a-SiC (atomic ratio Si:C = 14:86, 2.737 g/cc) by r2SCAN+rVV10 (remark: a learned potential made the glass; this method failed its lab check; its conductivities tend to be low) => diffuson thermal conductivity (Allen-Feldman) at 300 K 1.48 W/m-K, heat diffusivity at 300 K 0.736 mm²/s
amorphous titanium zirconium oxide (Zr/(Ti+Zr) = 0.29) by r2SCAN+rVV10 (remark: a learned potential made the glass; this method failed its lab check; its conductivities tend to be low) => diffuson thermal conductivity (Allen-Feldman) at 300 K 1.11 W/m-K, heat diffusivity at 300 K 0.424 mm²/s
a-SnHfInOx (Sn:Hf:In = 80:15:5) by r2SCAN+rVV10 (remark: a learned potential made the glass; this method failed its lab check; its conductivities tend to be low) => diffuson thermal conductivity (Allen-Feldman) at 300 K 0.823 W/m-K, heat diffusivity at 300 K 0.334 mm²/s
a-Ge–Sb–Se–S (29 at.% Ge, 12 at.% Sb, 37 at.% Se and 22 at.% S) by r2SCAN+rVV10 (remark: a learned potential made the glass; this method failed its lab check; its conductivities tend to be low) => diffuson thermal conductivity (Allen-Feldman) at 300 K 0.170 W/m-K, heat diffusivity at 300 K 0.123 mm²/s
a-YHfOx (Y:Hf = 90:10) by r2SCAN+rVV10 (remark: a learned potential made the glass; this method failed its lab check; its conductivities tend to be low) => diffuson thermal conductivity (Allen-Feldman) at 300 K 0.909 W/m-K, heat diffusivity at 300 K 0.394 mm²/s
amorphous Sb53Se47 by r2SCAN+rVV10 (remark: a learned potential made the glass; this method failed its lab check; its conductivities tend to be low) => diffuson thermal conductivity (Allen-Feldman) at 300 K 0.177 W/m-K, heat diffusivity at 300 K 0.135 mm²/s
a-GePbAlOx (Ge:Pb:Al = 50:36:14) by r2SCAN+rVV10 (remark: a learned potential made the glass; this method failed its lab check; its conductivities tend to be low) => diffuson thermal conductivity (Allen-Feldman) at 300 K 0.444 W/m-K, heat diffusivity at 300 K 0.228 mm²/s
a-Si0.151C0.849:H (14 at.% H, 2.051 g/cc) by r2SCAN+rVV10 (remark: a learned potential made the glass; this method failed its lab check; its conductivities tend to be low) => diffuson thermal conductivity (Allen-Feldman) at 300 K 1.08 W/m-K, heat diffusivity at 300 K 0.647 mm²/s
a-Si-O-N (N/(N+O) = 0.05) by r2SCAN+rVV10 (remark: a learned potential made the glass; the cells have voids; this method failed its lab check; its conductivities tend to be low) => diffuson thermal conductivity (Allen-Feldman) at 300 K 0.957 W/m-K, heat diffusivity at 300 K 0.575 mm²/s
a-ZnGaWOx (Zn:Ga:W = 60:20:20) by r2SCAN+rVV10 (remark: a learned potential made the glass; this method failed its lab check; its conductivities tend to be low) => diffuson thermal conductivity (Allen-Feldman) at 300 K 0.666 W/m-K, heat diffusivity at 300 K 0.265 mm²/s
a-As–Sb–Te–Se (30 at.% As, 24 at.% Sb, 26 at.% Te and 20 at.% Se) by r2SCAN+rVV10 (remark: a learned potential made the glass; this method failed its lab check; its conductivities tend to be low) => diffuson thermal conductivity (Allen-Feldman) at 300 K 0.153 W/m-K, heat diffusivity at 300 K 0.119 mm²/s
amorphous Ge44Te50Se6 by r2SCAN+rVV10 (remark: a learned potential made the glass; this method failed its lab check; its conductivities tend to be low) => diffuson thermal conductivity (Allen-Feldman) at 300 K 0.161 W/m-K, heat diffusivity at 300 K 0.123 mm²/s